DFT results

Crystal & Space group & System & Functional & Remark & Result \\
\hline
orthorhombic Ti3Nb3Al10 & Cmmm, #65 & niobium-site tantalum (next to 12 Al), 1-in-6 replacement & PBEsol & - & density of states within about 0.4 eV of the Fermi level 0.540 states/eV per atom \\
monoclinic MgLa2MoO6 & C2/m, #12 & - & HSEsol & - & density of states within about 0.4 eV of the Fermi level 0.003 states/eV per atom; largest spin moment on one atom 1.161 μB \\
cubic TiCr2 & Fd-3m, #227 & chromium-site antimony, 1-in-16 replacement & BLYP & - & density of states within about 0.4 eV of the Fermi level 0.887 states/eV per atom \\
triclinic Au10Zn2Bi & P-1, #2 & - & HSE06 & - & density of states within about 0.4 eV of the Fermi level 0.283 states/eV per atom \\
cubic Au4GeSb3 & Pm-3m, #221 & neutral gold vacancy (next to 6 Sb), calculated in a cell of 32 atoms & HSE03 & - & density of states within about 0.4 eV of the Fermi level 0.402 states/eV per atom \\
cubic PtZn7 & Fm-3m, #225 & platinum-site palladium, Pd doping level: 25% & r2SCAN+SOC & - & density of states within about 0.4 eV of the Fermi level 0.233 states/eV per atom \\
hexagonal TiPdGe & P-62m, #189 & germanium-site lead (next to 6 Pd and 3 Ti), Pb doping level: 16.7% & AM05 & doubtful: the average over energy may be far from the value at the Fermi level itself, and can even change the other way & density of states within about 0.4 eV of the Fermi level 0.665 states/eV per atom \\
Nb3MoAl2C2 & P3m1 & - & HSE06 & - & density of states within about 0.4 eV of the Fermi level 0.297 states/eV per atom \\
fcc aluminum & - & tantalum at a substitutional site, Ta doping level: 3.7% & HSE06 & - & density of states within about 0.4 eV of the Fermi level 0.376 states/eV per atom \\
triclinic MgZr6N & P-1, #2 & - & MS-PBEl & - & density of states within about 0.4 eV of the Fermi level 0.936 states/eV per atom \\
tetragonal Y4CS3 & I4/mmm, #139 & sulfur-site chlorine (site 1 of 2), 1-in-12 replacement & r2SCAN & - & density of states within about 0.4 eV of the Fermi level 0.308 states/eV per atom \\
cubic Ti4P3 & I-43d, #220 & neutral native titanium interstitial, calculated in a cell of 28 atoms & vdW-DF-C09 & - & density of states within about 0.4 eV of the Fermi level 0.669 states/eV per atom \\